a-InGaZnO4 at a low density of 5.53 g/cm³, O atom (bonded to 2 In and 1 Ga; 3.96 Å from the defect) at an O vacancy (charge 0; the missing O was bonded to 2 In and 2 Zn; nearest metals In at 1.6 Å, In at 1.9 Å, Zn at 2.4 Å, Zn at 3.1 Å and Ga at 3.6 Å) / HSE06 on r²SCAN geometries (remark: such values missed their lab check; a learned potential made the glass) / ¹⁷O NMR quadrupolar coupling parameter C_Q 6.32 MHz